Within DFT-r2SCAN, RuSi (Pm-3m) (in shear on (001) along [100], other stresses relaxed) is found to have a minimum eigenvalue of the acoustic tensor at 10.5% shear strain of 68.2 GPa.

Within DFT-r2SCAN, aluminum arsenide (AlAs) (F-43m, #216) (in compression along [100], other stresses relaxed) is found to have a lowest elastic wave modulus when strained 24% in compression of 7.3 GPa.